Sc₃K₃Se₂STe₃ (No. 8), -0.8% uniaxial strain along [100] by DFT (LDA) -> theoretical smallest direct gap 1.241 eV
TiHfGe₂O₈ (No. 82) by AM05 -> theoretical smallest direct gap 2.738 eV
AlIn₃O₆ (No. 146) by DFT-r2SCAN -> theoretical smallest direct gap 2.542 eV
Li₂GeMoN₄ (No. 82), -1% biaxial strain in the (001) plane by AM05 -> theoretical smallest direct gap 1.596 eV
NbTaSnO₆ (No. 8), -0.5% biaxial strain in the (001) plane by DFT-HSE06 -> theoretical smallest direct gap 3.929 eV, energy relative to the unstrained cell 0.340 meV/atom, mean in-plane stress, positive in tension -0.763 GPa
SnSrTe₂ (No. 166) by GW (G0W0 from r2SCAN) -> theoretical smallest direct gap 1.792 eV
Zn₂LiNaRb₂O₄ (No. 8) by PBE0-1/3+SOC -> theoretical smallest direct gap 4.810 eV
SnTiBa₂O₆ (No. 12), on the lattice of Ba2PbSnO6 by DD-PBE0 -> theoretical smallest direct gap 3.759 eV